First-principles data

monoclinic hafnium(IV) oxide in No. 14, tantalum on the hafnium site adjacent to barium on the hafnium site (Ta_Hf–Ba_Hf), charge -2, spin 1/2, about C1 symmetry, nucleus: Hf with 7 O at 2.05 to 2.25 Å, 3.49 Å from the atom with the most spin by PBEsol on HSE06 geometries -> net spin within the atom's Voronoi cell 0.009 electrons
4H-carborundum in No. 186, phosphorus on the carbon site adjacent to boron on the carbon site (P_C–B_C), 4H polytype, charge +1, spin 1/2, on the quasi-cubic site of C and the quasi-cubic site of C, about C1 symmetry, nucleus: Si with 3 C at 1.88 to 1.89 Å and 1 B at 1.94 Å, 1.94 Å from the atom with the most spin, mean of 2 alike by r2SCAN on HSE06 geometries -> net spin within the atom's Voronoi cell 0.002 electrons
diamond cubic elemental silicon, tellurium at a substitutional site adjacent to carbon at a substitutional site (Te_Si–C_Si), charge +1, spin 1/2, about C3v symmetry, nucleus: C with 3 Si at 1.92 Å, part of the defect and with the most spin by HSE06 hybrid DFT (remark: sensitive to the k-mesh) -> net spin within the atom's Voronoi cell 0.602 electrons, spin-up minus spin-down s occupation in the atom's PAW sphere 0.023 electrons, p-projected spin magnetization within the atom's PAW sphere 0.308 electrons
hafnium(IV) silicate (HfSiO₄) in No. 141, hafnium vacancy adjacent to fluorine on the oxygen site (V_Hf–F_O), charge 0, spin 1/2, about C1 symmetry, nucleus: Hf with 8 O at 1.97 to 2.39 Å, 2.39 Å from the atom with the most spin by PBEsol on HSE06 geometries (remark: this charge is never the stable one) -> net spin within the atom's Voronoi cell -0.008 electrons
cubic Y2O3 in Ia-3, Zr on Y's site next to interstitial O, charge 0, spin 1/2, on the Y site with 6 O at a mean 2.28 Å, about C1 symmetry, nucleus: Y with 7 O at 2.23 to 2.52 Å, 2.52 Å from the atom with the most spin by r2SCAN on HSE06 geometries (remark: this charge is never the stable one) -> net spin within the atom's Voronoi cell 0.005 electrons
ordered Hf₀.₅Zr₀.₅O₂ in No. 7, silicon on the hafnium site adjacent to nitrogen on the oxygen site (Si_Hf–N_O), polar orthorhombic phase, Hf and Zr in alternate (001) planes, charge +2, spin 1/2, on the O site with 2 Hf and 2 Zr at a mean 2.19 Å, about C1 symmetry, nucleus: Si with 3 O at 1.64 to 1.66 Å and 1 N at 1.81 Å, part of the defect, 1.81 Å from the atom with the most spin by PBEsol on HSE06 geometries -> net spin within the atom's Voronoi cell 0.001 electrons
corundum (aluminum(III) oxide), lanthanum on the aluminum site adjacent to calcium on the aluminum site (La_Al–Ca_Al), charge 0, spin 1/2, about C1 symmetry, nucleus: La with 10 O at 2.14 to 2.99 Å, part of the defect, 4.09 Å from the atom with the most spin by r2SCAN on HSE06 geometries -> net spin within the atom's Voronoi cell 0.038 electrons
beta-Si3N4 in P63/m, vanadium (V, which isn't a vacancy) on Si's site, charge -1, spin 1, about Cs symmetry, nucleus: Si with 4 N at 1.69 to 1.75 Å, 3.16 Å from the atom with the most spin, mean of 2 alike by HSE06 hybrid DFT -> net spin within the atom's Voronoi cell 0.006 electrons, spin-up minus spin-down s occupation in the atom's PAW sphere 0.002 electrons, p-projected spin magnetization within the atom's PAW sphere 0.003 electrons, Nd↑ − Nd↓ in the atom's PAW sphere 0.001 electrons
zinc-blende GaP in F-43m, Mg on Ga's site next to a vacancy of P, charge -1, spin 1/2, about Cs symmetry, nucleus: P with 4 Ga at 2.35 to 2.38 Å, 2.38 Å from the atom with the most spin, mean of 2 alike by HSE06 hybrid DFT -> net spin within the atom's Voronoi cell 0.066 electrons, spin-up minus spin-down s occupation in the atom's PAW sphere 0.007 electrons, p-projected spin magnetization within the atom's PAW sphere 0.028 electrons, Nd↑ − Nd↓ in the atom's PAW sphere 0.003 electrons